Simulation summary

DFT (r2SCAN) run on Hf2WSi2 [P4/mbm], (100) surface, 16.5 Å film finished: specific surface energy = 2.74 J/m²
MACE-MPA-0 (machine-learned potential) run on BaLaPd₂Ga₂(112̄0) surface [P3̄m1], 4.5-Å-thick slab finished: specific surface energy = 0.71 J/m²
DFT (PBEsol) run on Sr3PdCu [P21/m], (100) surface, 14.1 Å film finished: specific surface energy = 0.54 J/m²
rigid-ion Morse (force field) run on magnesium orthogermanate (Mg₂GeO₄) [Fddd], (001) facet, 8.1-Å-thick slab finished: specific surface energy = 1.24 J/m²
vdW-DF2 run on Co₄Ni₃(100) surface [Immm], 6.1-Å-thick slab (remark: doubtful: it includes the strain energy of another functional's geometry) finished: specific surface energy = 1.78 J/m²
N12 run on La₃AuGa₃Ge₂(101̄0) surface [P6̄2m], 12.6-Å-thick slab (remark: doubtful: it includes the strain energy of another functional's geometry) finished: specific surface energy = 1.02 J/m²
hybrid DFT (HSE06) run on SrPd₂In(101̄0) surface [P6₃/mmc], 11.9-Å-thick slab (remark: doubtful: it includes the strain energy of another functional's geometry) finished: specific surface energy = 1.06 J/m²
hybrid DFT (HSE06) run on Cu₂CdGeSSe₃(010) surface [Cm], 4.0-Å-thick slab finished: specific surface energy = 0.37 J/m²
DFT (LDA) run on CeHg(110) surface [Pm3̄m], 8.0-Å-thick slab (remark: doubtful: it includes the strain energy of another functional's geometry) finished: specific surface energy = 0.97 J/m²
MACE-MPA-0 (machine-learned potential) run on BaPdGe₃(100) surface [I4mm], 6.8-Å-thick slab finished: specific surface energy = 0.61 J/m²
hybrid DFT (HSE06) run on TiNbCAs(112̄0) surface [P3̄m1], 6.5-Å-thick slab (remark: doubtful: it includes the strain energy of another functional's geometry) finished: specific surface energy = 2.41 J/m²
DFT (r2SCAN) run on Cs₂AgRhF₆(110) surface [Fm3̄m], 6.2-Å-thick slab finished: specific surface energy = 0.43 J/m²
N12 run on LiBa2AgP2 [P-6m2], (11-20) surface, 11.1 Å film (remark: doubtful: it includes the strain energy of another functional's geometry) finished: specific surface energy = 0.72 J/m²
PET-OMat-S (machine-learned potential) run on Y5RhPd4 [P4/mmm], (110) surface, 4.9 Å film finished: specific surface energy = 0.90 J/m²
DFT (r2SCAN) run on Mg4IrPtSi2 [P-6m2], (11-20) surface, 10.5 Å film finished: specific surface energy = 1.34 J/m²
DFT (r2SCAN) run on CsAcS₂(112̄0) surface [R3̄m], 4.4-Å-thick slab finished: specific surface energy = 0.50 J/m²